{"compound": "monoclinic WMoP2As2", "space_group": "Cm, #8", "system": "neutral As antisite on the W site (As_W), supercell size: 36 atoms, reference: pure elements", "method": "PET-OMAD-S (machine-learned potential)", "defect formation enthalpy ΔHf [eV]": 2.6}
{"compound": "Sc3AlN4", "space_group": "R-3m", "system": "neutral N vacancy (next to 6 Sc), 32-atom cell, from the pure elements", "method": "r2SCAN+D3(BJ)-ATM", "defect formation enthalpy ΔHf [eV]": 4.5}
{"compound": "cubic LiPd7", "space_group": "Fm-3m, #225", "system": "neutral missing Li atom (v_Li), palladium-rich, 32 atoms/cell", "method": "PET-OMAD-S (machine-learned potential)", "defect formation enthalpy ΔHf [eV]": 1.2}
{"compound": "hexagonal In2GaAlO6", "space_group": "P-6m2, #187", "system": "neutral Ga antisite on the In site (Ga_In), supercell size: 30 atoms, reference: pure elements", "method": "SevenNet-0 (machine-learned potential)", "defect formation enthalpy ΔHf [eV]": -0.4}
{"compound": "InAlPSb", "space_group": "P3m1", "system": "neutral P-on-Al antisite, 36-atom cell, from the pure elements", "method": "LAK", "remark": "doubtful: it includes the strain energy of another functional's geometry", "defect formation enthalpy ΔHf [eV]": 2.4}
{"compound": "Mg2TiGeO6", "space_group": "R3", "system": "neutral Ge-on-Mg antisite (site 1 of 2), 40-atom cell, from the pure elements", "method": "DFT (PBE)", "defect formation enthalpy ΔHf [eV]": 4.8}
{"compound": "hexagonal Ti2P", "space_group": "P-62m, #189", "system": "neutral missing Ti atom (v_Ti) (11-fold site), phosphorus-rich, 27 atoms/cell", "method": "DFT (PBEsol)", "remark": "doubtful: it includes the strain energy of another functional's geometry", "defect formation enthalpy ΔHf [eV]": 0.9}
{"compound": "Li2TaNbO6", "space_group": "R3", "system": "neutral Ta vacancy, 40-atom cell, from the pure elements", "method": "SevenNet-l3i5 (machine-learned potential)", "defect formation enthalpy ΔHf [eV]": 17.2}
{"compound": "triclinic SiO2", "space_group": "P1, #1", "system": "neutral missing O atom (v_O) (site 1 of 8), silicon-rich, 24 atoms/cell", "method": "DFT (PBEsol)", "defect formation enthalpy ΔHf [eV]": 1.3}
{"compound": "orthorhombic CsSi", "space_group": "Cmcm, #63", "system": "neutral B at an interstitial site (B_i), cesium-rich, 36 atoms/cell", "method": "DFT (PBEsol)", "defect formation enthalpy ΔHf [eV]": 1.5}
{"compound": "rhombohedral alite (Ca3SiO5)", "system": "neutral missing O atom (v_O) (site 5 of 9), supercell size: 27 atoms, reference: pure elements", "method": "DFT (PBEsol)", "defect formation enthalpy ΔHf [eV]": 5.8}
{"compound": "orthorhombic RuPt2", "space_group": "Immm, #71", "system": "neutral missing Pt atom (v_Pt), platinum-rich, 27 atoms/cell", "method": "MS2", "remark": "doubtful: it includes the strain energy of another functional's geometry", "defect formation enthalpy ΔHf [eV]": 2.1}
{"compound": "cubic Mg3CuO4", "space_group": "Pm-3m, #221", "system": "neutral missing Cu atom (v_Cu), supercell size: 32 atoms, reference: pure elements", "method": "DFT (PBEsol)", "defect formation enthalpy ΔHf [eV]": 0.6}
{"compound": "orthorhombic Ta3NbC4", "space_group": "Cmmm, #65", "system": "neutral missing Ta atom (v_Ta) (site 1 of 2), supercell size: 32 atoms, reference: pure elements", "method": "PET-OMat-S (machine-learned potential)", "defect formation enthalpy ΔHf [eV]": 3.7}
{"compound": "monoclinic In2GeSiO7", "space_group": "Cm, #8", "system": "neutral missing O atom (v_O) (site 5 of 5), supercell size: 33 atoms, reference: pure elements", "method": "MACE-MPA-0 (machine-learned potential)", "defect formation enthalpy ΔHf [eV]": 3.7}
{"compound": "monoclinic In3Al2P4As", "space_group": "Cm, #8", "system": "neutral P self-interstitial (P_i), supercell size: 30 atoms, reference: pure elements", "method": "DFT (PBEsol)", "defect formation enthalpy ΔHf [eV]": 3.1}
{"compound": "monoclinic BeGeAsP", "space_group": "Pm, #6", "system": "neutral missing P atom (v_P) (next to 3 Be and 1 Ge), supercell size: 32 atoms, reference: pure elements", "method": "DFT (PBEsol)", "remark": "doubtful: it includes the strain energy of another functional's geometry", "defect formation enthalpy ΔHf [eV]": 2.0}
{"compound": "trigonal InAlN2", "space_group": "P3m1, #156", "system": "neutral missing Al atom (v_Al), supercell size: 36 atoms, reference: pure elements", "method": "DFT (PBE)", "defect formation enthalpy ΔHf [eV]": 8.1}
{"compound": "monoclinic KCu3S2", "space_group": "C2/m, #12", "system": "neutral missing Cu atom (v_Cu) (10-fold site), supercell size: 36 atoms, reference: pure elements", "method": "MACE-MPA-0 (machine-learned potential)", "defect formation enthalpy ΔHf [eV]": 0.1}
{"compound": "monoclinic HfTi3Si4", "space_group": "Pm, #6", "system": "neutral missing Ti atom (v_Ti) (site 3 of 3), supercell size: 32 atoms, reference: pure elements", "method": "revTPSS", "remark": "doubtful: it includes the strain energy of another functional's geometry", "defect formation enthalpy ΔHf [eV]": 3.7}
{"compound": "Y3GaAlN5", "space_group": "Cm", "system": "neutral Y vacancy (site 1 of 3), 30-atom cell, from the pure elements", "method": "vdW-DF-cx", "remark": "doubtful: it includes the strain energy of another functional's geometry", "defect formation enthalpy ΔHf [eV]": 8.2}
{"compound": "rhombohedral MgGeN2", "space_group": "R-3m, #166", "system": "neutral missing N atom (v_N), supercell size: 28 atoms, reference: pure elements", "method": "DFT (PBE)", "defect formation enthalpy ΔHf [eV]": 3.2}
{"compound": "AuSb2", "space_group": "Pa-3", "system": "neutral Sb-on-Au antisite, 24-atom cell, Au-rich", "method": "MACE-MPA-0 (machine-learned potential)", "defect formation enthalpy ΔHf [eV]": 1.0}
{"compound": "rhombohedral InGa2AlO6", "space_group": "R3, #146", "system": "neutral H at an interstitial site (H_i), supercell size: 40 atoms, reference: pure elements", "method": "DFT (PBE)", "defect formation enthalpy ΔHf [eV]": 1.7}
{"compound": "monoclinic SnGeSi2O8", "space_group": "C2, #5", "system": "neutral missing O atom (v_O) (site 3 of 4), supercell size: 24 atoms, reference: pure elements", "method": "DFT (PBEsol)", "defect formation enthalpy ΔHf [eV]": 4.0}
{"compound": "SnSi4C5", "space_group": "P3m1", "system": "neutral Li interstitial, 30-atom cell, from the pure elements", "method": "DFT (PBEsol)", "remark": "doubtful: it includes the strain energy of another functional's geometry", "defect formation enthalpy ΔHf [eV]": 1.6}
{"compound": "tetragonal B2NAs", "space_group": "P-4m2, #115", "system": "neutral missing N atom (v_N), supercell size: 32 atoms, reference: pure elements", "method": "PET-OMat-S (machine-learned potential)", "defect formation enthalpy ΔHf [eV]": 3.2}
{"compound": "monoclinic Hf3Zr2N5", "space_group": "C2/m, #12", "system": "neutral missing Zr atom (v_Zr), supercell size: 30 atoms, reference: pure elements", "method": "r2SCAN meta-GGA", "remark": "doubtful", "defect formation enthalpy ΔHf [eV]": 2.5}
{"compound": "orthorhombic HfPtSi", "space_group": "Pnma, #62", "system": "neutral missing Pt atom (v_Pt), supercell size: 24 atoms, reference: pure elements", "method": "PW91", "remark": "doubtful: it includes the strain energy of another functional's geometry", "defect formation enthalpy ΔHf [eV]": 2.7}
{"compound": "HfZrS3Te", "system": "neutral S-on-Te antisite in a sheet, 36-atom cell, from the pure elements", "method": "r2SCAN+SOC", "remark": "doubtful: it includes the strain energy of another functional's geometry", "defect formation enthalpy ΔHf [eV]": -1.2}
{"compound": "monoclinic SiGe5N8", "space_group": "Pm, #6", "system": "neutral Ge self-interstitial (Ge_i), supercell size: 28 atoms, reference: pure elements", "method": "DFT (PBEsol)", "defect formation enthalpy ΔHf [eV]": 4.4}
{"compound": "monoclinic HfTi2TaSi8", "space_group": "Pm, #6", "system": "neutral missing Si atom (v_Si) (site 3 of 8), supercell size: 24 atoms, reference: pure elements", "method": "DFT (PBEsol)", "remark": "doubtful: it includes the strain energy of another functional's geometry", "defect formation enthalpy ΔHf [eV]": 1.3}